We ran r²SCAN on vacant O site in amorphous In–W oxide (In:W = 5:1) (mean value over the sites) (remark: a learned potential made the glass; not checked against measurements; the RPA puts such levels lower in energy; single trapped electrons weren't searched, and may be lower in hybrids; leaves out sites that trap nothing; at some sites another trap is over 1 eV lower) and found that its transition level below conduction band (+2/0) is -0.22 eV, its transition level below conduction band (+2/0, after any downhill hop at each charge) is -0.37 eV and its transition level below conduction band (+2/0, with both charges kept at one site) is 0.06 eV.

When self-trapped holes (a peroxide at charge +2) in amorphous Ga-Zn oxide (Ga:Zn = 1:1) (located within a few Å of an O atom contributing to the VBM, whose bonds were originally 1.85 Å to Ga and 1.92 and 2.04 Å to Zn) is calculated with HSE06 (remark: a learned potential made the glass; not checked against measurements, and a related check on crystals missed; one site in one model), the transition level below conduction band (+2/0) is 2.07 eV and the transition level above valence band (+2/0) is 1.07 eV.

We ran DD-PBE0 on H_i in a-In-Ge-O (In:Ge = 5:1) (mean of the samples) (remark: a learned potential made the glass; not checked against measurements) and found that its transition level below conduction band (+1/-1, between each charge's most stable site, counting only the hydride at -1) is -0.89 eV.

When Cl_O in low-density a-InGaZnO₄ (5.53 g/cm³) (O site, defect-free cell: d(O–Ga) = 1.86 Å, d(O–Zn) = 1.94 Å, d(O–In) = 2.32, 2.40 Å) is calculated with DD-PBE0 (remark: a learned potential made the glass; not checked against measurements; one site in one model; one of its charges may have a lower form; the ion has left its site, so it's more like an interstitial near a neutral vacancy; includes a lasting rearrangement of the glass; a lower form of another sort isn't counted), the transition level below conduction band (+1/-1) is 0.19 eV.

When H_i in a-In-Sn-Zn-O (In:Sn:Zn = 1:1:1) (realization no. 3 of the 150-atom cell) is calculated with r²SCAN (remark: a learned potential made the glass; not checked against measurements; the RPA puts such levels lower in energy), the transition level below conduction band (+1/-1, between each charge's most stable site, counting only the hydride at -1) is -1.21 eV.

When H_i in a-In-Ti-O (In:Ti = 5:1) (mean value over the sites) is calculated with HSE06 (remark: a learned potential made the glass; not checked against measurements; the RPA puts such levels lower in energy; single trapped electrons weren't searched, and may be lower in hybrids), the transition level below conduction band (+1/-1, counting only the hydride at -1) is -0.91 eV.

We ran rev-vdW-DF2 on CH2 on N's site in free-standing monolayer h-BN (remark: the same atoms are lower as another defect; the conduction band edge is a weakly bound state; such values missed their lab check) and found that its transition level below conduction band (+1/0) is 2.88 eV and its transition level below conduction band (0/-1) is 2.31 eV.

When interstitial O in amorphous In-Ga oxide (In:Ga = 1:1) (at a site where it rests at charge 0 as a peroxide ion, with O bonded to Ga at 2.00 Å, In at 2.16 Å, and O bonded to In at 2.22 Å, In at 2.34 Å, In at 2.53 Å) is calculated with HSE06 (remark: a learned potential made the glass; not checked against measurements, and a related check on crystals missed; the RPA puts such levels lower in energy; one site in one model; includes a lasting rearrangement of the glass), the transition level below conduction band (0/-2) is 1.22 eV.

When H_i in a-In-Hf-Zn-O (In:Hf:Zn = 3:1:2) (realization no. 5 of the 145-atom cell) is calculated with HSE06 (remark: a learned potential made the glass; not checked against measurements; the RPA puts such levels lower in energy), the transition level below conduction band (+1/-1, between each charge's most stable site, counting only the hydride at -1) is -0.62 eV and the transition level below conduction band (+1/-1, between each charge's most stable site) is -0.19 eV.

When interstitial O in amorphous Ga-Zn oxide (Ga:Zn = 5:1) (at a site where it rests at charge 0 as a peroxide ion, with O bonded to Ga at 1.89 Å, and O bonded to Ga at 1.93 Å, Ga at 1.96 Å) is calculated with HSE06 (remark: a learned potential made the glass; not checked against measurements, and a related check on crystals missed; a single hole may be bound too weakly; one site in one model; a lower form of another sort isn't counted), the transition level below conduction band (0/-1) is 0.84 eV, the transition level below conduction band (-1/-2) is 2.09 eV and the transition level above valence band (-1/-2) is 1.23 eV.

When an O vacancy filled by one H in amorphous In-Sn-Zn oxide, In:Sn:Zn atomic ratio 4:1:1 (mean value over the sites) is calculated with HISS (remark: a learned potential made the glass; not checked against measurements; some of its traps are shallow in r2SCAN, and may ionise in a larger cell; leaves out sites that trap nothing; at some sites another trap is over 1 eV lower), the transition level below conduction band (+1/-1) is -0.84 eV and the transition level below conduction band (+1/-1, after any downhill hop at each charge) is -1.01 eV.

When H_i in a-In-Sb-O (In:Sb = 5:1) (mean value over the sites) is calculated with DD-PBE0 (remark: a learned potential made the glass; not checked against measurements), the transition level below conduction band (+1/-1, counting only the hydride at -1) is -1.16 eV.

When the chlorine-on-oxygen substitutional defect in Ga₂O₃ (amorphous) (at the position of a host O atom formerly bound to Ga (1.79 Å), Ga (1.86 Å) and Ga (1.98 Å)) is calculated with DD-PBE0 (remark: a learned potential made the glass; not checked against measurements; one site in one model; one of its charges may have a lower form; the ion has left its site, so it's more like an interstitial near a neutral vacancy; includes a lasting rearrangement of the glass), the transition level below conduction band (+1/-1) is 0.78 eV.

When vacant O site in amorphous In–Zn oxide (In:Zn = 1:2) (realization no. 1 of the 156-atom cell) is calculated with HISS (remark: a learned potential made the glass; not checked against measurements), the transition level below conduction band (+2/0, between each charge's most stable site) is -0.24 eV.

We ran DD-PBE0 on self-trapped holes (a peroxide at charge +2) in amorphous In-Ga-Zn oxide (In:Ga:Zn = 2:1:2) (around an O site at the top of the valence band (atoms within a few Å), original neighbours Zn 1.91 Å, Zn 1.95 Å, In 2.04 Å, Zn 2.22 Å) (remark: a learned potential made the glass; not checked against measurements, and a related check on crystals missed; a single hole may be bound too weakly; one site in one model) and found that its transition level below conduction band (+2/+1) is 1.66 eV and its transition level above valence band (+2/+1) is 1.56 eV.

When interstitial H in amorphous In-Al-Zn oxide (In:Al:Zn = 3:1:2) (mean over samples) is calculated with HISS (remark: a learned potential made the glass; not checked against measurements; some of its traps are shallow in r2SCAN, and may ionise in a larger cell), the transition level below conduction band (+1/-1, between each charge's most stable site) is -0.28 eV.

When an interstitial O2 molecule in amorphous Ga-Zn oxide (Ga:Zn = 1:2) (at a site beside a void where it rests at charge 0 as a triplet O2 molecule, with O bonded to no metal, and O bonded to Zn at 2.49 Å) is calculated with HISS (remark: a learned potential made the glass; not checked against measurements, and a related check on crystals missed; one site in one model), the transition level below conduction band (0/-2) is 1.00 eV, the transition level below conduction band (0/-1) is 1.05 eV and the transition level below conduction band (-1/-2) is 0.94 eV.

When a Ga dopant on a Ta site (Ga_Ta) in Aurivillius-phase SBT (space group Cmc2₁) is calculated with DD-RSH-CAM, the transition level below conduction band (+2/+1) is 3.67 eV and the transition level below conduction band (+1/-2) is 2.89 eV.

We ran HISS on Cl on O's site in amorphous In-Ga-Zn oxide (In:Ga:Zn = 3:1:1) (mean over sites) (remark: a learned potential made the glass; not checked against measurements; some sites trap no further electrons; some of its traps are shallow in r2SCAN, and may ionise in a larger cell) and found that its transition level below conduction band (+1/-1) is -0.94 eV.

When an O vacancy in amorphous Ga-Zn oxide (Ga:Zn = 1:5) (mean over sites) is calculated with HISS (remark: a learned potential made the glass; not checked against measurements), the transition level below conduction band (+2/0) is 0.60 eV.

We ran HSE06 on an O vacancy in amorphous In-Nb oxide (In:Nb = 5:1) (mean over 3 sites with 2 In + 1 Nb around the O site) (remark: a learned potential made the glass; not checked against measurements; the RPA puts such levels lower in energy; single trapped electrons weren't searched, and may be lower in hybrids; some of its traps are shallow in r2SCAN, and may ionise in a larger cell; at some sites another trap is over 1 eV lower) and found that its transition level below conduction band (+2/0) is -0.18 eV and its transition level below conduction band (+2/0, after any downhill hop at each charge) is -0.11 eV.